ZrO2 in the polar orthorhombic Pca2_1 structure with Y replacing 6.25% and Ti replacing 3.12% of the cations, charge-balanced by vacancies on 1.56% of the O sites, fully relaxed, one Zr29Y2TiO63 special quasirandom structure (SQS), single-domain, x_1 along the long axis and x_3 along P, with P referenced to fluorite / r2SCAN+rVV10 (remark: not checked against measurements; functionals disagree widely) / film piezoelectric modulus d33,f under substrate clamping, along c -3.90 pm/V
α-Al2O3 (R-3c), Ag_Al defect, q = -2, Ag relaxed off-site, no electron–phonon scattering, defect density 1e20 cm⁻³, T = 300 K, relaxation time approximation / r2SCAN + T-matrix and Boltzmann transport (remark: this method missed its lab check on dopants that give free carriers; the defect's scattering is probably a little low; may not be converged in the phonon mesh) / frequency below which phonons contribute 50% of κ_L 5.2 THz / phonon mean free path Λ corresponding to a normalized cumulative thermal conductivity of 50% 34 nm
interfacial Co at coincident Mo(001)/TiN(001), Mo-site substitutional solute 1.7 Å off the interface plane, 1 solute per 0.79 nm², 8:9 surface-cell ratio, 45° in-plane rotation, TiN under -0.7% and -0.7% strain / DFT (r2SCAN) (remark: not checked against measurements; an idealized interface, with no sites tried inside the TiN) / segregation energy relative to a substitutional site in bulk Mo (negative = favorable segregation) -0.47 eV
an isolated pair of neutral Se and Hf atoms, lowest electronic state found, positive if the Hf end is positive / scalar-relativistic r2SCAN / dipole moment with the atoms 0.35 Å apart -2.28 D / dipole moment with the atoms 0.4 Å apart -1.89 D / dipole moment with the atoms 0.45 Å apart -1.41 D / dipole moment with the atoms 0.5 Å apart 0.47 D / dipole moment with the atoms 0.6 Å apart 4.28 D / dipole moment with the atoms 0.7 Å apart 2.91 D
an adatom of Zr on free-standing monolayer 2H-WS2 / hybrid DFT (HSE06) (remark: the same atoms are lower as another defect; not checked against measurements) / E_f (q = 0) vs. hcp Zr 3.88 eV
phosphosilicate glass (P/Si molar ratio 0.125, simulated as Si32P4O74), reaction Si-O + HF → Si-F + H-O of one molecule with one Si-O bond, attack on the Si of an SiO4 unit at one 1.62 Å bond chosen for a low saddle point, leaving O shared by 2 Si with a bridging angle of 132° / r2SCAN+rVV10 (remark: not checked against measurements; the glass is a bond-switching model) / pre-reactive complex energy relative to the separated reactants (free molecule and empty glass) -0.64 eV
supported Mo_6 cluster on NH2- and NH-covered β-Si3N4(10-10) (4.5 and 4.5 per nm², respectively), most stable structure located, not reacted with the substrate / rev-vdW-DF2 (remark: the same calculation in r2SCAN+rVV10 missed its lab check; may include a change of the surface itself; a lower flat form between the capping groups may have been missed; a cluster changed between flat and heaped in this method) / energy per atom relative to the bulk metal 2.46 eV / energy released per atom on forming the adsorbed cluster from free gas-phase atoms (positive if exothermic) 4.30 eV
bare, unpassivated (110) RuAl, surface Ru atom (bonded to H, 6 Al and 4 Ru, and to Si of the adsorbate; 0.1 Å above the adsorbate-free surface's top heavy atom; one of 2 alike) beside reacted SiH4 (split into SiH2 (on Ru) and 2 × H (on Ru)), 1.00 nm⁻² coverage / r2SCAN on r2SCAN+rVV10 geometries (remark: other products may be lower) / ground-state Bader charge of Ru -1.77 e / q_Bader(Ru) with the core hole (hole charge included) -1.64 e
the reaction HCHO* → HCO* + H* on Rh(111) / harmonic transition-state theory on rev-vdW-DF2 (remark: this method missed its lab check on barriers) / 200 °C forward rate constant, log10(k/s⁻¹) 13.0 / 300 °C forward rate constant, log10(k/s⁻¹) 13.0 / 400 °C forward rate constant, log10(k/s⁻¹) 13.1 / log10 of the reverse reaction rate per site in s⁻¹ at unit coverages and 300 °C 7.1 / log10 of the reactive uptake coefficient per gas-surface collision at T = 300 °C 0.0
the gas-phase dissociative ionization e⁻ + AlH(OiPr) → Al(OiPr) + H⁺ + 2 e⁻ / PBE0-D3(BJ)//ωB97X-D3(BJ) (remark: not checked against measurements) / thermochemical threshold E_th(0 K) 15.11 eV
hydroxylated (001) face of monoclinic-phase HfO2 bearing 7.6 bridging OH groups per square nanometer, Hf atom (in C6H16HfN2; bonded to 2 N, and to 3 O of the surface) of the adsorbed product of the step O-H* + O-Hf(NEtMe)3* → (O)2Hf(NEtMe)2* + HNEtMe (earlier: Hf(NEtMe)4 binds at O-H and loses NEtMe as HNEtMe), 0.95 nm⁻² coverage / r2SCAN+rVV10 (remark: the product may have lower forms) / shortest Hf–N bond length 2.04 Å / longest Hf–N bond 2.22 Å / shortest Hf(adsorbate)–O(surface) bond length 1.98 Å / longest Hf–O(surf) bond length 2.04 Å / vertical distance above the highest heavy atom of the adsorbate-free surface 0.9 Å
bare Cu(111), reaction nPrCOOH → C4H7O2* + H* (by O-H scission; nPrCOOH = butanoic acid), 0.88 nm² cell, gas at 10 Pa / transition-state theory on optB88-vdW//r2SCAN+rVV10 (remark: r2SCAN+rVV10 missed its lab check on sticking probabilities) / Arrhenius activation energy for reaction from the adsorbed state (250 °C) 0.57 eV / log10 of the forward rate constant from the adsorbed state (s⁻¹) at 250 °C 7.3 / log10 of the back-reaction rate constant in s⁻¹ at 250 °C 4.5 / log10 of the reactive sticking probability at 250 °C -3.6
Al3Pd2 (P-3m1), V_Al defect, Al site, Wyckoff position 2d / DFT (r2SCAN) / relaxation volume in a 180-site supercell -3.1 Å^3 / vacancy-to-nearest-Pd distance 2.62 Å
the reaction tmeda* → CH3N(CH3)CH2CHN(CH3)CH3* + H* on Co(0001), tmeda: tetramethylethylenediamine / RPBE//rev-vdW-DF2 (remark: the reactant is unbound in this method, so this means little) / transition-state energy relative to the adsorbed reactant 0.61 eV
amorphous organosilica (SiCOH) with a quarter of its siloxane linkages replaced by Si-CH2-Si (represented by Si32C16O48H32), one NO molecule / rev-vdW-DF2 on r2SCAN+rVV10 geometries (remark: not checked against measurements; the glass is a bond-switching model; the search can miss sites where the gas takes an electron or reacts; in some cells a lower site may be missing) / median migration energy E_m of 5 model cells (deepest site to the peak of the lowest-barrier path across the glass) 0.75 eV
reaction 2 Ni(dmap)2(g) + 2 Si2Cl6(g) → Ni2Si(s) + 4 CH3N(CH3)CH2C(CH3)O(g) + 3 SiCl4(g) + 2 H2(g), dmap: 1-dimethylamino-2-propoxide / r2SCAN+rVV10//rev-vdW-DF2 (remark: this method missed its lab check, putting depositions too far uphill) / electronic reaction energy ΔE_r 0.87 eV / Gibbs free energy change at 200 °C for gaseous reactants and products each at 1 bar -4.16 eV / Gibbs free energy change at 300 °C for gaseous reactants and products each at 1 bar -5.05 eV / Gibbs free energy change at 400 °C for gaseous reactants and products each at 1 bar -5.94 eV
amorphous InGaZnO4 (cooled at 270 K/ps), In atom (with a share of the trapped electrons; neighbours O at 2.11, 2.14 and 2.37 Å; nearest metal In at 3.08 Å; 1.81 Å from the defect) at an O vacancy (charge 0; the missing O was bonded to 2 In and 1 Ga; nearest metals In at 1.7 Å, In at 1.8 Å, Ga at 2.4 Å, Ga at 3.5 Å and In at 3.7 Å) / HSE06 ΔSCF on r2SCAN geometries (remark: not checked against measurements; a learned potential made the glass; includes a lasting rearrangement of the glass) / ΔBE(In 3d) relative to the In mean in the defect-free film -0.14 eV
otherwise H-covered Ge(001)-2×1, with its top layer of Si, band of the Si-H stretch of SiH bonded to two Ge (one mode per cell) at the reacting site after the step Cl* + H* → HCl(g) (with both atoms from the first of two neighbouring top atoms that aren't dimerised (SiH-Cl and SiH-H); each site atom also has an outer H), 2.6 nm² cell / rev-vdW-DF2 (remark: the product may have lower forms) / avg. bond length (stretching bonds) 1.506 Å
free-standing (110) slab of polar orthorhombic (Pca21) ZrO2 with 8 cation layers, polar axis: c, biaxial strain: +1.5%, adsorbates: none / r2SCAN on r2SCAN+rVV10 geometries (remark: not checked against measurements) / specific surface energy (mean of both faces, relative to the equally strained crystal) 1.6 J/m² / energy relative to the unstrained bulk monoclinic (P21/c) phase 535.2 meV per cation / E_rel of the parent bulk at equal strain (ref. unstrained bulk m-phase, P21/c) 62.4 meV per cation / absolute difference in E_vac between the top and bottom surfaces 0.00 eV
amorphous SiO2 with a surface Si-CH3 density of 4.1 nm⁻², O atom (in O2; bonded to O, and to Si of the surface) of reacted O2 (turned into CH3O2 (with CH3 from the slab, on Si)), 0.69 nm⁻² coverage / r2SCAN on r2SCAN+rVV10 geometries (remark: one small patch, and a learned potential made the glass; other products may be lower) / ground-state Bader charge of O -0.84 e / q_Bader(O) with the core hole (hole charge included) -0.46 e / increase in the adsorbate's Bader electron population with the core hole (an overestimate of the charge transfer) 0.37
an O vacancy near the interface of amorphous HfO2 on amorphous InGaZn4O7, 6.7 Å into the amorphous InGaZn4O7 from interface 1, at a site bonded to 2 Ga + 1 Zn, Fermi level at the VBM of amorphous InGaZn4O7, against O2 molecules / DFT (r2SCAN) (remark: one site in one model; not checked against measurements) / formation energy for a defect charge of +1 2.99 eV / formation energy for a defect charge of 0 3.80 eV
AlLaSi2 (P-3m1), after r2SCAN structural relaxation / HSE06 + Boltzmann transport with a constant mean free path (remark: the same calculation in r2SCAN missed its lab check; so anisotropic that a polycrystal's value can lie far from the mean) / ordinary low-field Hall coefficient R_H for B ∥ a at 295 K (negative for electrons) -11.2 ×10⁻¹⁰ m³/C / ordinary Hall resistivity per unit field ρ_H/B at 295 K for weak B along c (negative for electron-like conduction) -13.3 ×10⁻¹⁰ m³/C / low-field ordinary Hall constant at 295 K, averaged over field directions (positive if hole-like) -11.9 ×10⁻¹⁰ m³/C
single H trapped at an O vacancy in amorphous In–Ga–O with an In:Ga cation ratio of 2:1, site average / HSE06 + transition-state theory with r2SCAN prefactors (remark: a learned potential made the glass; not checked against measurements; in r2SCAN it would probably ionise first at some sites) / log10 of the hop rate (s⁻¹) for the lowest-barrier H jump between metal atoms, charge state +1, 100 °C -10.0 / log10 of the hop rate (s⁻¹) for the lowest-barrier H jump between metal atoms, charge state +1, 250 °C -3.3 / log10 of the hop rate (s⁻¹) for the lowest-barrier H jump between metal atoms, charge state +1, 400 °C 0.5
the gas-phase dissociative ionization e⁻ + CuCl(N2) → CuCl⁺ + N2 + 2 e⁻ / PBE0-D3(BJ)//ωB97X-D3(BJ) (remark: not checked against measurements) / thermochemical threshold E_th(0 K) 11.05 eV